Calculated properties

Li₄Mn₃NiO₈ in R-3m by WC (remark: not the ground state) → magnetic moment per atom 0.4 μB/atom
MnZn in Pm-3m by rSCAN → magnetic moment per atom 1.9 μB/atom
cubic perovskite CaVO₃ by vdW-DF (remark: doubtful) → magnetic moment per atom 0.1 μB/atom
CoFe in Imma, started as C2/m by DFT-PBE → magnetic moment per atom 2.2 μB/atom [measured: CoFe (Pm-3m): saturation moment per atom 2.42 μB (ordered alloy)]
Na4IrO4 in I4/m, -2.4% uniaxial strain along [110] by DFT (LDA) → magnetic moment per atom 0.3 μB/atom
MoReTe₄ in P-6m2 by rSCAN → magnetic moment per atom 0.2 μB/atom
LiV₂O₄ spinel by DFT (LDA) → magnetic moment per atom 0.2 μB/atom
Fe₂CoNi in P4mm, -0.75% uniaxial strain along [100] by DFT-PBEsol → magnetic moment per atom 1.8 μB/atom